DFT results

CsAsSTe (R3m, no. 160); r2SCAN meta-GGA; softest optical mode frequency at q = 0 (negative if unstable): -51.63 1/cm; mean high-frequency relative permittivity: 11.13; polarization-averaged long-wavelength refractive index: 3.337
MgCdGe2P4 (I-4, no. 82); DFT (PBEsol) (remark: doubtful); effective mass of electrons: 0.17 m0
ZnAg2TiS4 (I-4, no. 82); r2SCAN meta-GGA; crystal density: 4.353 g cm⁻³; nearest-neighbor distance averaged over all atoms: 2.354 Å; a-axis lattice constant: 5.711 Å; c: 10.69 Å; ⟨d⟩ from the Zn site to its 4 NNs: 2.328 Å
Ca2LaBiO6 (C2/m, no. 12); r2SCAN+D3(BJ)-ATM; V/N: 15 Å³ per atom